We ran RPA@r2SCAN on Heusler TiRu2Al and found that its enthalpy of formation is -0.75 eV atom⁻¹.
When Hf2FeNi9 [#123] is calculated with HSE06 hybrid DFT, the DOS within ~0.4 eV of E_F is 0.191 states/eV per atom, the spin polarisation near the Fermi level is -15.46 % and the largest on-site spin moment is 3.614 μ_B.
We ran MACE-MPA-0 (machine-learned potential) on Na4TiVF10 [#12] and found that its Voigt–Reuss–Hill shear modulus is 18.93 GPa, its Young's modulus (Voigt–Reuss–Hill average) is 48.29 GPa, its Poisson's ratio (Voigt–Reuss–Hill average) is 0.276, its polycrystalline longitudinal elastic wave velocity v_l is 4.767 km s⁻¹, its polycrystalline transverse sound velocity is 2.654 km s⁻¹ and its θ_D from the mean sound velocity is 359.1 K.
When C2H10BN [P21/c] is calculated with B1WC, the calculated minimum direct energy gap is 7.728 eV.
We ran HSE06 hybrid DFT on TaNi6Sb [#123] and found that its calculated E_gap is 0.00 eV.
When C6H22Br4N2Sn [#2] (under an applied pressure of 4 GPa) is calculated with r2SCAN meta-GGA, the conduction-band effective mass is 1.11 m₀.
When Heusler MnPd2In (+1% isotropic strain within the (001) plane) is calculated with PBEsol+SOC, the net magnetization is 1.05 μB/atom.
When C4H12F4O2Se2Pb2 [#2] (under an applied pressure of 4.5 GPa) is calculated with mBEEF, the calculated E_gap is 4.31 eV.